Simulation summary

1. amorphous InGaZnO4, O atom (neighbours Ga at 1.85 Å (which has 4 O), Ga at 1.89 Å (4 O), In at 2.15 Å (6 O); 2.51 Å from the defect) at an O vacancy (charge +2; the missing O was bonded to 2 Ga and 1 Zn; nearest metals Zn at 1.6 Å, Ga at 2.3 Å, Ga at 2.3 Å, Ga at 2.6 Å and Ga at 3.2 Å), 1 eV broadening, energy scale calibrated to ZnO's measured peak: LAK with a full core hole on r2SCAN geometries (remark: not checked against measurements; a learned potential made the glass) O K-edge absorption cross section at the 1st of 2 peaks 1.44 Mb, O K-edge absorption cross section at the 2nd of 2 peaks 0.71 Mb